Computed values

PBE0-D3(BJ) gives gaseous BiCl2I a dipole moment μ of 3.36 D, an energy of the highest occupied molecular orbital of -7.97 eV, a computed HOMO-LUMO separation of 5.35 eV, a zero-point vibrational energy of 6.7 kJ mol⁻¹, a standard molar entropy at 298 K of 374 J/(mol K) and a harmonic wavenumber of the most intense infrared absorption of 325 cm^-1. ωB97M-V without VV10//ωB97X-D3(BJ) predicts that gaseous GeCl2(OMe2) (name: dichloro(dimethyl ether)germanium) has a molecular dipole moment of 4.87 D.